crystal	system	functional	remark	result
a free-standing (110) film of 8 cation layers cut from monoclinic (P21/c) ZrO2	with 3 × (O replaced by NH) on each face per 39 Å² cell	r²SCAN on r²SCAN+rVV10 geometries	not checked against measurements	surface energy per unit area (mean of both faces, relative to the crystal and free NH3 and H2O at 0 K) 2.9 J m-2; E_form referenced to monoclinic P21/c bulk and free molecular NH3 and H2O at 0 K 881.8 meV per cation; energy per O-to-NH exchange on the clean film by reaction with NH3 and loss of H2O (products minus reactants) 1.155 eV
T-phase (P42/nmc) HfO2 (100) film with 8 layers of metal ions and vacuum on both sides	NH3 adsorbed on both surfaces at 1 per 37 Å² each, indexed to lattice parameters 3.6, 3.6 and 5.2 Å	one-shot HSE06 on r²SCAN+rVV10 orbitals and geometries	not checked against measurements; it may have no barrier to the lower form; only metastable	surface energy per unit area (mean of both faces, relative to the crystal and free NH3 at 0 K) 0.9 J m-2; excess energy over the bulk monoclinic (P21/c) polymorph and free NH3 molecules at 0 K 421.9 meV per cation